First-principles data

LaY2B6C3 [R-3m]
functional: r2SCAN
ΔH$_f$: -0.57 eV per atom

RbIn$_2$Ga$_2$P$_2$ [Immm]
functional: PBEsol
ΔH$_f$: -0.16 eV per atom

K$_2$RhInH$_6$ [R$\bar{3}$m]
functional: HSE06
ΔH$_f$: -0.22 eV per atom

Rb$_2$Mo$_3$O$_{10}$ [Pnma]
functional: r2SCAN
ΔH$_f$: -2.20 eV per atom

Tb$_2$Pd$_3$CuP$_4$ [C222]
functional: r2SCAN
ΔH$_f$: -0.96 eV per atom

NaZnBi [P4/nmm]
functional: r2SCAN
ΔH$_f$: -0.28 eV per atom

LuScS$_2$ [R$\bar{3}$m]
functional: r2SCAN
ΔH$_f$: -2.09 eV per atom

BaCu$_2$P$_2$ [I4/mmm]
functional: PBEsol
ΔH$_f$: -0.59 eV per atom